ωB97X-D3(BJ) run on gaseous AsH2(NHtBu), name: (tert-butylamino)arsine finished: Hirshfeld charge on the As atom = 0.15 e, least positive Hirshfeld charge on one lone H on the central As = -0.04 e, most positive Hirshfeld charge on one lone H on the central As = -0.02 e, Hirshfeld charge on the tert-butylamido ligand = -0.09 e
ωB97X-D3(BJ) run on gaseous AsH2(OiPr)⁻, doublet, anion of: isopropoxyarsine (remark: the ion is at best metastable) finished: Hirshfeld charge on the As atom = -0.25 e, Hirshfeld charge on each lone H on the central As = -0.07 e, Hirshfeld charge on the isopropoxo ligand = -0.62 e, Hirshfeld spin population on the As atom = 0.72, Hirshfeld spin population on each lone H on the central As = 0.02, Hirshfeld spin population on the isopropoxo ligand = 0.23
ωB97X-D3(BJ) run on gaseous AsOBr⁺, doublet, cation of: bromooxoarsenic finished: Hirshfeld charge on the As atom = 0.78 e, Hirshfeld charge on the O atom = -0.03 e, Hirshfeld charge on the Br atom = 0.25 e, Hirshfeld spin population on the As atom = 0.01, Hirshfeld spin population on the O atom = 0.82, Hirshfeld spin population on the Br atom = 0.17
ωB97X-D3(BJ) run on gaseous AsH2(NEtMe), name: (ethylmethylamino)arsine finished: Hirshfeld charge on the As atom = 0.16 e, least positive Hirshfeld charge on one lone H on the central As = -0.04 e, most positive Hirshfeld charge on one lone H on the central As = -0.02 e, Hirshfeld charge on the ethylmethylamido ligand = -0.09 e
ωB97X-D3(BJ) run on gaseous As(CF3)3⁻, doublet, anion of: tris(trifluoromethyl)arsine finished: Hirshfeld charge on the As atom = -0.07 e, least positive Hirshfeld charge on one trifluoromethyl ligand = -0.34 e, most positive Hirshfeld charge on one trifluoromethyl ligand = -0.24 e, Hirshfeld spin population on the As atom = 0.53, lowest Hirshfeld spin population on one trifluoromethyl ligand = 0.03, highest Hirshfeld spin population on one trifluoromethyl ligand = 0.22
ωB97X-D3(BJ) run on gaseous AsH2(NHtBu)⁺, doublet, cation of: (tert-butylamino)arsine (remark: the ion is at best metastable) finished: Hirshfeld charge on the As atom = 0.42 e, Hirshfeld charge on each lone H on the central As = 0.05 e, Hirshfeld charge on the tert-butylamido ligand = 0.48 e, Hirshfeld spin population on the As atom = 0.26, Hirshfeld spin population on each lone H on the central As = 0.03, Hirshfeld spin population on the tert-butylamido ligand = 0.66
ωB97X-D3(BJ) run on gaseous AsH(NHMe)2⁺, doublet, cation of: bis(methylamino)arsine finished: Hirshfeld charge on the As atom = 0.48 e, Hirshfeld charge on the lone H on the central As = 0.04 e, least positive Hirshfeld charge on one methylamido ligand = 0.12 e, most positive Hirshfeld charge on one methylamido ligand = 0.35 e, Hirshfeld spin population on the As atom = 0.27, Hirshfeld spin population on the lone H on the central As = 0.05
ωB97X-D3(BJ) run on gaseous As(tBu)⁻, doublet, anion of: (tert-butyl)arsenic finished: Hirshfeld charge on the As atom = -0.59 e, Hirshfeld charge on the tert-butyl ligand = -0.41 e, Hirshfeld spin population on the As atom = 0.89, Hirshfeld spin population on the tert-butyl ligand = 0.11